crystal & system & functional & remark & core-level Ru 3d5/2 binding-energy shift (relative to Ru bonded to 10 C in gaseous Ru(EtCp)2) [eV] \\
\hline
clean monoclinic HfO$_2$(001) surface & Ru atom (bonded to 7 C, and to O of the surface) of intact adsorbed Ru(EtCp)2, areal coverage of 0.95 per square nanometer & PBEsol ΔSCF on r²SCAN+rVV10 geometries & not checked against measurements; the surface is metastable, as it has a lower form; partly dissociated, with a bond stretched by over 18%; a bond of the surface opens; less sure for a transition metal in a compound & 0.45 \\